Computed values

r²SCAN+rVV10 gives cadmium-doped ZnS, hexagonal BN-like polymorph with planarity enforced, 4.17% cation-site doping (relaxed lattice parameters and positions (zero stress), one Zn$_{46}$Cd$_{2}$S$_{48}$ SQS, no configurational averaging) a volume per cation of 39.37 Å^3 and a ratio of the c to the a lattice parameter of 1.469.